First-principles data

rhombohedral Mg8Sc3 (R-3m, no. 166)
functional: r²SCAN+rVV10
remark: the magnetic order is undecided
total magnetic moment per atom: 0.00 Bohr magnetons per atom

tetragonal Sn2AgTh (P4/mmm, no. 123)
functional: DFT (r2SCAN)
volume: 25.3 Å³ per atom

tetragonal RuNiCaB2 (I-4m2, no. 119)
functional: DFT (r2SCAN)
modulus of rigidity (G): 72 GPa
modulus of elasticity in tension: 173 GPa

Sr3Pd2P3 (P-62m), (30-32) surface
functional: DFT (r2SCAN)
work function Φ: 3.54 eV

orthorhombic Tb2SeS2 (Immm, no. 71)
functional: an optimally tuned hybrid (PBE-based)
remark: 4f levels left out
theoretical direct–fundamental bandgap difference (optimally tuned hybrid functional): 0.37 eV
tuned fraction of short-range exact exchange: 36.1 %
spatial spread of the Wannier orbital on which the hybrid functional is tuned: 2.63 Å²

monoclinic Ta3LiO8 (P2_1/c, no. 14)
functional: DFT (r2SCAN)
density: 8.20 g/cc
formation energy ΔEcp relative to the most competing phases: -11 meV atom⁻¹
cohesive energy (E_coh): 7.06 eV atom⁻¹

tetragonal Y4AsS3 (I4/mmm, no. 139)
functional: DFT (r2SCAN)
volume: 22.0 Å³ per atom

monoclinic GaScZnO4 (P2/m, no. 10)
functional: DFT (r2SCAN)
volume: 11.3 Å³ per atom

orthorhombic NiLa2N3 (Immm, no. 71), (001) face
functional: DFT (r2SCAN)
work function Φ: 2.57 eV

tetragonal CoMn2 (I4/mmm, no. 139)
functional: Meep, on r²SCAN
wire-grid polarisation extinction ratio for 365 nm light: 37.4 dB
optical transmission through the wire-grid polarizer (WGP) at 365 nm: 67 %

tetragonal Zn4RbP3 (P4/mmm, no. 123)
functional: phonons at Γ and the response to a field (r²SCAN+rVV10)
static dielectric constant used in AMSET: 19.8
effective POP energy: 26 meV

rhombohedral Hf2AsTe2 (R-3m, no. 166)
functional: r²SCAN+rVV10
formation energy from the elements: -1.06 eV atom⁻¹

monoclinic Ti4HfN (C2/c, no. 15), (310) face
functional: DFT (PBEsol)
surface energy σ: 2.36 J/m^2

schiavinatoite (NbBO4)
functional: r²SCAN+rVV10
highest AO figure of merit for longitudinal acoustic waves: 0.84 10⁻¹⁵ s³/kg
highest value of the Brillouin figure n⁷p²/(ρv): 126 10⁻⁹ m² s/kg
dn_avg/dP: -1.55 10⁻³ per GPa
highest photoelastic stress coefficient: 7.81 per TPa

orthorhombic PtY3O (Cmcm, no. 63)
functional: the bands' velocities (r²SCAN, with PBEsol's spin-orbit correction)
unscreened free-carrier plasma energy (r2SCAN meta-GGA, any SOC correction included): 2.32 eV

Heusler MnNi2Sb (Fm-3m, no. 225), (111) face
functional: DFT (PBEsol)
work function Φ: 4.81 eV